First-principles data

According to WC, A15 Mo3Si (remark: doubtful) has a density of states within about 0.2 eV of the Fermi energy of 0.501 states/eV per atom. At the DFT-HSE06 level, ScZrTaO6 (space group P-31c) shows a computed direct band gap of 5.294 eV and a hole eff. mass (directional harmonic avg.) of 1.095 m_0. At the r2SCAN0 level, MgCdSe2 (space group Cm) shows a computed direct band gap of 3.424 eV. According to DFT (LDA), MgZrAu (space group P-62m) has a density of states within about 0.2 eV of the Fermi energy of 0.752 states/eV per atom. According to DFT-HSE06, Sr2HfSnS6 (space group P4mm) has a computed energy band gap of 0.0 eV. According to DFT-r2SCAN, CuNiO2 (space group Pmmm) (under uniaxial strain of +1% in the [010] direction) has a density of states within about 0.4 eV of the Fermi energy of 0.495 states/eV per atom, an E_strained − E_unstrained of 0.603 meV per atom and an applied uniaxial stress (σ > 0 for tension) of 1.985 GPa. According to rVV10, Hf2SnV2Se10 (space group P-3m1) has a formation energy of -0.8 eV per atom. According to SevenNet-l3i5 (machine-learned potential), Ru2Co7Ni (space group P3m1) (20 GPa) has an atomic volume of 11 Å3/atom.